Simulation summary

r2SCAN gives a (10-10)-oriented Sc3RuAl3Sn2 surface (P-62m) (film 18.0 angstroms in thickness) a density of states within about 0.2 eV of the Fermi level of 0.355 states/eV per atom.

r2SCAN predicts that Sr3Pd7In2 (C2/m) has a lattice constant a of 9.950 Å, a lattice constant b of 5.745 Å and a lattice constant c of 9.318 Å.

r2SCAN gives a (10-10)-oriented MgPdGa surface (P-62m) (film 21.3 angstroms in thickness) a density of states within about 0.2 eV of the Fermi level of 0.325 states/eV per atom.

rVV10 predicts that Mo3ReS4Se4 (P3m1) has a density of states within about 0.4 eV of the Fermi level of 0.361 states/eV per atom.

HSE06 gives a (010)-oriented Sr2SbSnP surface (P21/m) (film 13.2 angstroms in thickness) a surface energy of 0.60 J/m².

PBEsol predicts that AuCu5Sn6 (P-3m1) has a density of states within about 0.4 eV of the Fermi level of 0.327 states/eV per atom.

r2SCAN gives a (100)-oriented Sc2ZnAl2 surface (P4/mbm) (film 6.5 angstroms in thickness) a surface energy of 1.53 J/m².

HSE06+D3(BJ) predicts that a neutral gallium self-interstitial in ordered InGaS1.5Se1.5 (Cm) (cell size N_atoms = 30) has a calculated widest gap near the Fermi level of 0.410 eV and a calculated gap between filled and empty levels of 0.000 eV.

r2SCAN+D3(BJ)-ATM gives Sn3P4 (R-3m) a calculated band gap of 0.00 eV.

r2SCAN predicts that In substituting for Cd in CsRb3Cd2Sn2 (Pm) (25% In) has a lattice constant a of 7.114 Å, a lattice constant b of 6.616 Å, a lattice constant c of 7.546 Å, a mean distance from the doped site to its 2 nearest neighbours of 2.779 Å and a change in volume per atom of -0.847 %.

optPBE-vdW predicts that RhPtGa4 (P4/mmm) (remark: doubtful) has a density of states within about 0.4 eV of the Fermi level of 0.459 states/eV per atom.

vdW-DF3-opt2 predicts that YC (C2/m) has a density of states within about 0.4 eV of the Fermi level of 0.551 states/eV per atom.